DFT results

r2SCAN run on GaAlO3 [R-3, No. 148] finished: bulk modulus B = 245 GPa
r2SCAN run on YRh3In2 [P-3m1, No. 164] finished: volumetric mass density = 9.95 g/cm3, energy of cohesion = 4.92 eV atom⁻¹, density of states at the Fermi level = 0.50 per eV per atom
G₀W₀@r²SCAN run on Ga4B9N9S4 [R-3m], start: r²SCAN finished: minimum direct band gap Eg (G0W0 on r2SCAN) = 3.05 eV, direct QP gap minus fundamental QP gap (G_0W_0 from r2SCAN) = 0.09 eV
HSE06 run on BaBeSiO4 [P63, No. 173] finished: theoretical E_gap = 6.5 eV
r2SCAN run on Ruddlesden–Popper KEuTiO4 [P4/nmm, No. 129] finished: max. atomic moment = 5.96 μ_B, spontaneous magnetization = 0.73 T, energy change from FM to the most stable non-FM ordering = 6 meV per magnetic atom
r2SCAN run on BeSiO3 [Ibam, No. 72] finished: volume = 11 Å³ per atom
PBE run on Ti3Os2Cu4 [I4/mmm, No. 139] finished: volume = 14 Å³ per atom
r²SCAN+U run on Ba3La2Fe3O12 [P1] finished: theoretical minimum vertical gap between the valence and conduction bands = 1.11 eV
PBE run on Ag2SrZrO4 [C2/m, No. 12] finished: volumetric mass density = 5.55 g/cm3, energy relative to the most stable decomposition products = 61 meV/atom, energy of cohesion = 5.20 eV atom⁻¹
r²SCANh run on CaLaH5 [R3m] finished: formation enthalpy = -0.7 eV atom⁻¹
HSE06 run on AgF3 [C2/c, No. 15] finished: volume = 16 Å³ per atom
r2SCAN run on W3MoB4 [Pmm2, No. 25] finished: bulk modulus B = 351 GPa
a study of an altermagnet's splitting in HSE06 (with r²SCAN's k-mesh correction) run on NaV2Se2F [I4mm, No. 107] finished: average altermagnetic spin splitting (HSE06) = 0.172 eV
PBE run on CsCaP [P4/nmm, No. 129] finished: volume = 35 Å³ per atom
r2SCAN run on B2 ScPt [Pm-3m], (110) surface finished: E_surf = 1.3 J m-2
r²SCAN+U run on Ba2FeAl3O8 [P3, No. 143] (remark: the magnetic order is undecided) finished: max. atomic moment = 3.75 μ_B, spontaneous magnetization = 0.27 T, energy change from FM to the most stable non-FM ordering = 0.0 meV per magnetic atom
r²SCAN+rVV10 run on Tl2SCl6 [Fm-3m, No. 225] finished: magnetic moment = 0.0 μ_B/atom
r²SCAN+U run on Li2NiF5 [Cm] finished: formation enthalpy = -2.5 eV atom⁻¹
r²SCAN+rVV10 run on Cu2Hg(CN)4 [Pm, No. 6] finished: formation enthalpy = 0.5 eV atom⁻¹
r²SCAN+rVV10 run on TlTaS3 [Pnma, No. 62] finished: volumetric mass density = 6.96 g/cm3, energy relative to the most stable decomposition products = -38 meV/atom, energy of cohesion = 4.94 eV atom⁻¹
r2SCAN run on Na3CdNi4O8 [C2/m, No. 12] finished: volume = 10 Å³ per atom
r²SCAN+U run on Ca2CoGaO5 [P1, No. 1] finished: formation enthalpy = -2.4 eV atom⁻¹
r²SCAN+U run on LiFeAlF6 [C2] finished: formation enthalpy = -3.3 eV atom⁻¹
r2SCAN run on Li2Ti3Ag5 [P4/nmm, No. 129] finished: theoretical E_gap = 0.0 eV